First-principles data

In<sub>5</sub>As<sub>3</sub>Sb<sub>2</sub> [I-4m2, tetragonal], (100) facet, d<sub>slab</sub> = 6.7 Å | DFT (PBEsol) | E<sub>vac</sub> − E<sub>CBM</sub> 4.52 eV
Lu<sub>3</sub>ScS<sub>4</sub> [Pm-3m, cubic], neutral scandium vacancy (V<sub>Sc</sub>), 32-site supercell | DFT (PBE) | DOS near E<sub>F</sub> (about ±0.4 eV) 0.416 states/eV per atom
Al4PAs3 [Amm2], Sb substituting for As (site 2 of 2), 1 in 12 | DFT (PBEsol) | cell length a 4.002 Å | b-axis length 8.014 Å | c-axis length 11.31 Å | ⟨d<sub>NN</sub>⟩ (dopant site, 4-fold coordination) 2.594 Å | change in average atomic volume 1.530 %
gray As [R-3m, rhombohedral], free-standing 2D crystal, 1 monolayer | PET-OMat-S+D3(BJ) (machine-learned potential) | cleavage energy E<sub>cl</sub> 0.64 J/m²
Zn<sub>2</sub>SSe [Cm, monoclinic], (010) facet, d<sub>slab</sub> = 3.9 Å | DFT (PBE) | E<sub>vac</sub> − E<sub>CBM</sub> 2.60 eV
Ga<sub>3</sub>SeS<sub>2</sub> [C2/m, monoclinic] | r2SCAN+rVV10 | formation energy -0.77 eV atom⁻¹
KRbLa<sub>2</sub>Sn<sub>4</sub>O<sub>12</sub> [I4/mmm, tetragonal] | SevenNet-0 (machine-learned potential) | formation energy -2.12 eV atom⁻¹
CaZnBiF [P4/nmm, tetragonal], (100) facet, d<sub>slab</sub> = 8.4 Å | PBEsol+D3(BJ) | VBM depth below vacuum 2.77 eV